Calculated properties

With PBE+D3(BJ), we obtain for a 2D form of Mo$_3$S$_5$Se (Cm) (1-layer-thick film) (remark: doubtful) an E$_{vac}$ − E$_{VBM}$ of 5.91 eV.
Calculations on the (1 0 0) face of HfSnO$_4$ (Cmmm) (10.2 Å thick film) with DFT-PBEsol yield an E$_{vac}$ − E$_{VBM}$ of 7.31 eV.
Calculations on the (1 0 0) face of ordered In$_{0.2}$Ga$_{0.8}$As (I$\bar{4}$) (18.2 Å thick film) with DFT (LDA) yield an E$_{vac}$ − E$_{VBM}$ of 5.05 eV.
Calculations on the (11$\bar{2}$0) face of ordered SnS$_{0.5}$Se$_{0.5}$ (R$\bar{3}$m) (8.3 Å thick film) with DFT-PBEsol yield an E$_{vac}$ − E$_{VBM}$ of 4.55 eV.
With HSE06@PBE, we obtain for the (1 1 0) face of zircon-type BNbO$_4$ (8.9 Å thick film) an E$_{vac}$ − E$_{VBM}$ of 9.12 eV.
With RPBE, we obtain for a (111) slab of SrH$_2$ (roughly 10 Å in thickness, outermost H sites occupied by Cl) an E$_{vac}$ − E$_{VBM}$ of 6.47 eV.
Calculations on the (0 0 1) face of MgC$_2$ (I4/mmm) (11.2 Å thick film) with DFT-PBEsol (remark: doubtful: the cells may differ in a second way, such as a distortion that only some of them made, so their differences needn't come from the stated change) yield an E$_{vac}$ − E$_{VBM}$ of 6.60 eV.
With DFT-PBE, we obtain for the (1 0 1) face of Ba$_3$In$_2$O$_6$ (I4/mmm) (4.1 Å thick film) an E$_{vac}$ − E$_{VBM}$ of 4.07 eV.
With DFT-HSE06, we obtain for the (1 1 0) face of B1 SrO (9.1 Å thick film) an E$_{vac}$ − E$_{VBM}$ of 3.93 eV.
Calculations on the (0001) face of InCu$_3$O$_2$ (R$\bar{3}$m) (13.1 Å thick film) with PBE+U+D3(BJ) yield an E$_{vac}$ − E$_{VBM}$ of 4.46 eV.
Calculations on the (1 1 0) face of NaLiAl$_2$Se$_4$ (C222$_1$) (13.2 Å thick film) with PBEsol+D3 yield an E$_{vac}$ − E$_{VBM}$ of 5.30 eV.
Calculations on the (11$\bar{2}$0) face of HgGeSb$_2$ (R3m) (4.5 Å thick film) with DFT-r2SCAN yield an E$_{vac}$ − E$_{VBM}$ of 4.99 eV.
Calculations on the (1 0 0) face of Mg$_2$SnSiN$_4$ (I$\bar{4}$) (9.4 Å thick film) with DFT-PBE yield an E$_{vac}$ − E$_{VBM}$ of 4.92 eV.
In experiments on SiO2 (amorphous), the ionisation energy is 9.4 eV. With HSE06@PBE, we obtain for the (0001) face of low quartz (SiO$_2$) (9.2 Å thick film) an E$_{vac}$ − E$_{VBM}$ of 9.79 eV.
With DFT-PBEsol, we obtain for the (100) surface of HfZrO4 (C2/m) (5.9 Å film) (remark: doubtful: the cells may differ in a second way, such as a distortion that only some of them made, so their differences needn't come from the stated change) an E$_{vac}$ − E$_{VBM}$ of 6.64 eV.
With r²SCAN+D3(BJ), we obtain for a 2D form of BiSbTe$_2$Se (R3m) (2-layer stack) (remark: doubtful) an E$_{vac}$ − E$_{VBM}$ of 5.63 eV.
With PBE0@PBE, we obtain for the (0 1 0) face of Ge$_5$Si (Imm2) (H-capped slab of thickness 12.1 Å) an E$_{vac}$ − E$_{VBM}$ of 4.97 eV.
In experiments on Bi2Te3 (R-3m), the ionisation energy is 5.3 eV (photoemission threshold). Calculations on a 2D form of Bi$_2$Te$_3$ (R$\bar{3}$m) (1-layer-thick film) with PBE+D3(BJ) yield an E$_{vac}$ − E$_{VBM}$ of 5.38 eV.
Calculations on the (10$\bar{1}$0) face of 2H-SiC (P6$_3$mc) (H-capped slab of thickness 13.3 Å) with PBE0@PBE yield an E$_{vac}$ − E$_{VBM}$ of 5.90 eV.
With DFT-HSE06, we obtain for the (11-20) surface of InGa2SbAs2 (P3m1) (4.3 Å film) an E$_{vac}$ − E$_{VBM}$ of 5.46 eV.
With HSE06@PBE, we obtain for a (111) film of Rb2S (about 9 Å thick, with Cs for the outermost Rb) an E$_{vac}$ − E$_{VBM}$ of 3.19 eV.
With DFT-PBE, we obtain for the (11-20) surface of Pb3C2Ge (P3m1) (4.0 Å film) an E$_{vac}$ − E$_{VBM}$ of 4.63 eV.
When Li3Sb (α, Na3As type, P63/mmc) is measured, the ionisation energy is 3.9 eV (photoemissive threshold). With RPBE+D3, we obtain for the (0001) face of alpha-Li$_3$Sb (16.7 Å thick film) an E$_{vac}$ − E$_{VBM}$ of 2.96 eV.
With DFT-r2SCAN, we obtain for the (110) surface of TiSnS4 (Imma) (7.6 Å film) an E$_{vac}$ − E$_{VBM}$ of 6.44 eV.
With PBEsol+D3(BJ)-ATM, we obtain for the (1 1 0) face of chalcopyrite AgInSe$_2$ (10.7 Å thick film) an E$_{vac}$ − E$_{VBM}$ of 5.60 eV.
When SnO2 (P42/mnm) is measured, the ionisation energy is 8.6 eV. With HSE06@PBE, we obtain for the (1 0 0) face of cassiterite (SnO$_2$) (4.8 Å thick film) an E$_{vac}$ − E$_{VBM}$ of 9.37 eV.
With DFT-PBEsol, we obtain for the (1 1 0) face of cubic BP (20.8 Å thick film) an E$_{vac}$ − E$_{VBM}$ of 5.47 eV.
With HSE06@PBE, we obtain for a neutral Te vacancy (next to 3 Bi) in a sheet of GeBiSbTe4 (28-atom cell) (remark: doubtful) an E$_{vac}$ − E$_{VBM}$ of 4.88 eV.
Calculations on the (100) surface of In4AlSb5 (Imm2) (6.9 Å film) with DFT-PBE yield an E$_{vac}$ − E$_{VBM}$ of 4.52 eV.
Calculations on the (11$\bar{2}$0) face of Al$_3$BAs$_4$ (R3m) (7.7 Å thick film) with DFT-HSE06 yield an E$_{vac}$ − E$_{VBM}$ of 5.58 eV.
Calculations on the (11$\bar{2}$0) face of CuAlTe$_2$ (R$\bar{3}$m) (4.0 Å thick film) with DFT-PBE yield an E$_{vac}$ − E$_{VBM}$ of 5.29 eV.
Calculations on a 2D form of SnSSe (P6$_3$mc) (4-layer stack) with HSE06@PBE (remark: doubtful) yield an E$_{vac}$ − E$_{VBM}$ of 6.86 eV.